Computed values

Task: estimate the MACE-MPA-0 (machine-learned potential) result for SnHgN2 (I-42d, no. 122).
Answer: energy of formation 0.56 eV/atom

Task: estimate the r²SCAN+rVV10 result for Ni4MnZrTe6 (Pm, no. 6) (remark: doubtful).
Answer: density of states within about 0.4 eV of the Fermi level 0.692 states/eV per atom, spin polarisation near the Fermi level 27.83 % and largest spin moment on one atom 3.876 μB

Q: What does DFT-LDA give for K3AsP2 (C2/c, no. 15) (uniaxial [100] strain of +0.8%)?
A: The energy relative to the unstrained cell is -0.090 meV/atom and the uniaxial stress, positive in tension is -0.022 GPa.

Q: What does r2SCAN meta-GGA give for CaO2 (Pa-3, no. 205)?
A: The volume is 13.3 Å³/atom.

Q: What does PET-OMAD-S (machine-learned potential) give for InMg2SrGe (I4mm, no. 107)?
A: The energy of formation is -0.40 eV/atom.

Task: estimate the r2SCAN meta-GGA result for Ge4Si7C (P3m1, no. 156) (ε_biax = +0.75% in the (0001) plane).
Answer: strain normal to the (0001) plane -0.275 %

Q: What does r2SCAN meta-GGA give for YMn2Co2 (I4/mmm) (+1% biaxial strain in the (110) plane, other dimensions held) (remark: doubtful)?
A: The density of states within about 0.4 eV of the Fermi level is 0.616 states/eV per atom, the largest spin moment on one atom is 3.483 μB, the energy relative to the unstrained cell is 2.460 meV/atom and the mean in-plane stress, positive in tension is 2.527 GPa.

Task: estimate the r2SCAN meta-GGA result for C4H14I2CoN2O6 (P21/c, no. 14).
Answer: net moment 0.10 μB/atom

Task: estimate the HSE06 hybrid DFT result for OsTiSr2O6 (Fm-3m, no. 225).
Answer: calculated band gap 0.00 eV

Q: What does MACE-MPA-0 (machine-learned potential) give for Al2PtSc6 (P-62m, no. 189)?
A: The lowest optical phonon at the zone centre (negative if imaginary) is 65.32 cm⁻¹.

Q: What does GGA-PBEsol give for Al2CuNi3Hf2 (P3m1, no. 156) (at 9 gigapascals)?
A: The calculated band gap is 0.00 eV.

Task: estimate the HSE06 hybrid DFT result for Hf2VC2N (Imm2).
Answer: calculated band gap 0.00 eV